DFT results

MoPtNi2 in I-4m2 by r2SCAN => density of electronic states g(E) within roughly 0.2 eV on either side of the Fermi level 0.750 states/eV per atom, mean magnitude of the group velocity on the Fermi surface 3.205 10⁵ m/s, isotropically averaged Drude plasma energy 4.246 eV, Drude ħω_p (ab-plane component) 4.866 eV, ωp ∥ c 2.592 eV, bulk resistivity × MFP, directional mean 10.00 10⁻¹⁶ Ω m²
CoFePt2 in I-4m2, tetragonal by r2SCAN (remark: not the ground state) => density of electronic states g(E) within roughly 0.2 eV on either side of the Fermi level 0.576 states/eV per atom, mean magnitude of the group velocity on the Fermi surface 3.718 10⁵ m/s, spin polarization near the Fermi level -11.26 %, maximum spin magnetic moment on a single atom 3.314 μB
NiSe in R-3m by HSEsol => density of electronic states g(E) within roughly 0.2 eV on either side of the Fermi level 0.553 states/eV per atom, mean magnitude of the group velocity on the Fermi surface 5.581 10⁵ m/s
SnCo3Ge2 in P6/mmm, hexagonal by PBEsol => density of electronic states g(E) within roughly 0.2 eV on either side of the Fermi level 0.386 states/eV per atom, VRH shear modulus G 101.5 GPa, polycrystalline Young's modulus (Hill) 254.3 GPa, C11 323.9 GPa, C12 111.6 GPa, C13 86.82 GPa
MgLuCu2 in Fm-3m by HSE06 => density of electronic states g(E) within roughly 0.2 eV on either side of the Fermi level 0.591 states/eV per atom, mean magnitude of the group velocity on the Fermi surface 6.473 10⁵ m/s, VRH shear modulus G 23.18 GPa, polycrystalline Young's modulus (Hill) 62.72 GPa, C11 99.72 GPa, C12 56.62 GPa
Hf2MoIn in P4/mmm, tetragonal by PBEsol => density of electronic states g(E) within roughly 0.2 eV on either side of the Fermi level 0.566 states/eV per atom, mean magnitude of the group velocity on the Fermi surface 4.271 10⁵ m/s, VRH shear modulus G 59.17 GPa, polycrystalline Young's modulus (Hill) 154.7 GPa, C11 222.6 GPa, C12 101.7 GPa
TiB3N4 in Pm, monoclinic by r2SCAN => density of electronic states g(E) within roughly 0.2 eV on either side of the Fermi level 0.193 states/eV per atom
D022 NbNi3 by LAK => density of electronic states g(E) within roughly 0.2 eV on either side of the Fermi level 0.426 states/eV per atom, mean magnitude of the group velocity on the Fermi surface 3.979 10⁵ m/s
NbWO4 in Cmmm by WC => density of electronic states g(E) within roughly 0.2 eV on either side of the Fermi level 0.504 states/eV per atom
ZrIr2Pt in P4/mmm by HSE12s => density of electronic states g(E) within roughly 0.2 eV on either side of the Fermi level 0.305 states/eV per atom, mean magnitude of the group velocity on the Fermi surface 7.631 10⁵ m/s, VRH shear modulus G 182.8 GPa, polycrystalline Young's modulus (Hill) 453.8 GPa, C11 489.3 GPa, C12 180.1 GPa
Mn4Pd3Cu in P4/mmm, tetragonal by r2SCAN (remark: not the ground state; doubtful) => density of electronic states g(E) within roughly 0.2 eV on either side of the Fermi level 0.321 states/eV per atom, spin polarization near the Fermi level -18.87 %
ZrNi2Cu in I-4m2, tetragonal by PBEsol => density of electronic states g(E) within roughly 0.2 eV on either side of the Fermi level 0.287 states/eV per atom, mean magnitude of the group velocity on the Fermi surface 5.540 10⁵ m/s, VRH shear modulus G 69.07 GPa, polycrystalline Young's modulus (Hill) 183.3 GPa, C11 241.3 GPa, C12 164.2 GPa
ZrCr2Mn in F-43m, cubic, keeping the TiCr2Mn lattice by BEEF-vdW => density of electronic states g(E) within roughly 0.2 eV on either side of the Fermi level 0.683 states/eV per atom, mean magnitude of the group velocity on the Fermi surface 4.028 10⁵ m/s, maximum spin magnetic moment on a single atom 0.001 μB
YbCu2Si2 in I4/mmm, tetragonal by HSE06 => density of electronic states g(E) within roughly 0.2 eV on either side of the Fermi level 0.268 states/eV per atom
LaTiN2 in P4/mmm by HSEsol+SOC => density of electronic states g(E) within roughly 0.2 eV on either side of the Fermi level 0.207 states/eV per atom, mean magnitude of the group velocity on the Fermi surface 4.916 10⁵ m/s
PbSi3CGe3 in Amm2, +0.75% biaxial strain in the (010) plane by PBEsol => density of electronic states g(E) within roughly 0.2 eV on either side of the Fermi level 0.276 states/eV per atom, strain energy Es 0.478 meV atom⁻¹, mean biaxial stress (tension positive) 0.516 GPa
Ag4RhCu in I422 by AM05 => density of electronic states g(E) within roughly 0.2 eV on either side of the Fermi level 0.463 states/eV per atom
ordered Sn0.5Si0.5Pb3 in P3m1, trigonal by HSE06 => density of electronic states g(E) within roughly 0.2 eV on either side of the Fermi level 0.229 states/eV per atom, VRH shear modulus G 14.02 GPa, polycrystalline Young's modulus (Hill) 36.99 GPa, C11 52.81 GPa, C12 27.32 GPa, C13 20.79 GPa
LiMgPtSb in F-43m, cubic by TM => density of electronic states g(E) within roughly 0.2 eV on either side of the Fermi level 0.112 states/eV per atom
YCuIn in C2/m, monoclinic by HSE06 => density of electronic states g(E) within roughly 0.2 eV on either side of the Fermi level 0.422 states/eV per atom
TiS in P63/mmc, -3.6% uniaxial strain along [1-100] by PBEsol => density of electronic states g(E) within roughly 0.2 eV on either side of the Fermi level 0.452 states/eV per atom, mean magnitude of the group velocity on the Fermi surface 2.904 10⁵ m/s, strain energy Es 10.32 meV atom⁻¹, σ_uniaxial (tensile > 0) -7.175 GPa
Mg2HfTaN4 in P2/m, monoclinic by vdW-DF-cx => density of electronic states g(E) within roughly 0.2 eV on either side of the Fermi level 0.199 states/eV per atom
V2SiMoC4 in P3m1, trigonal by PBEsol => density of electronic states g(E) within roughly 0.2 eV on either side of the Fermi level 0.524 states/eV per atom, VRH shear modulus G 59.38 GPa, polycrystalline Young's modulus (Hill) 163.3 GPa, C11 302.7 GPa, C12 142.3 GPa, C13 185.7 GPa
CoNi8 in I4/mmm, tetragonal by r2SCAN+rVV10 => density of electronic states g(E) within roughly 0.2 eV on either side of the Fermi level 0.968 states/eV per atom, spin polarization near the Fermi level -71.77 %, maximum spin magnetic moment on a single atom 2.051 μB
Ca2MgY in P4mm, tetragonal by r2SCAN => density of electronic states g(E) within roughly 0.2 eV on either side of the Fermi level 1.297 states/eV per atom, mean magnitude of the group velocity on the Fermi surface 2.401 10⁵ m/s, isotropically averaged Drude plasma energy 2.960 eV, Drude ħω_p (ab-plane component) 2.925 eV, ωp ∥ c 3.029 eV, bulk resistivity × MFP, directional mean 18.95 10⁻¹⁶ Ω m²
W7Ge in Pm-3 by PBEsol => density of electronic states g(E) within roughly 0.2 eV on either side of the Fermi level 0.516 states/eV per atom, VRH shear modulus G 121.1 GPa, polycrystalline Young's modulus (Hill) 319.7 GPa, C11 578.9 GPa, C12 155.3 GPa, C44 81.77 GPa
A15 Cr3Ge, -4.5% isotropic strain within the (111) plane by PBEsol => density of electronic states g(E) within roughly 0.2 eV on either side of the Fermi level 0.715 states/eV per atom, strain energy Es 76.89 meV atom⁻¹, mean biaxial stress (tension positive) -25.13 GPa
Ca2AuAl7 in P4mm, tetragonal by HSE06 => density of electronic states g(E) within roughly 0.2 eV on either side of the Fermi level 0.185 states/eV per atom
La4PAsSb2 in P2/m, monoclinic by TM => density of electronic states g(E) within roughly 0.2 eV on either side of the Fermi level 0.124 states/eV per atom
ordered InP0.5Sb0.5 in R3m, rhombohedral, under 6 GPa by PBEsol => density of electronic states g(E) within roughly 0.2 eV on either side of the Fermi level 0.038 states/eV per atom
CuIn2SnBi in P3m1, trigonal, keeping the AuIn2SnBi lattice by rVV10 => density of electronic states g(E) within roughly 0.2 eV on either side of the Fermi level 0.559 states/eV per atom
HfPdCu in P4/nmm, tetragonal by optB86b-vdW => density of electronic states g(E) within roughly 0.2 eV on either side of the Fermi level 0.320 states/eV per atom